Computed values

When thermal atomic layer deposition of Co on Co(0001) from CoH(PF3)4 and CH3CH2OH, with CoH(PF3)4 dosed first (doses: 10 Pa for 2 s then 100 Pa for 10 s, with 5 s purges) is calculated with a mean-field microkinetic model on optB88-vdW//rev-vdW-DF2 (worse than guessing on published processes) (remark: this model missed its lab check; saturation is unsure, as dense layers rebuild the surface; no growth of Co, with solid C favoured; that may be false, as this functional puts deposition too far uphill; the precursor alone deposits more if its residues can form a compound; not yet steady), the net growth per cycle (GPC) of Co at 400 °C is 0.037 atoms/nm².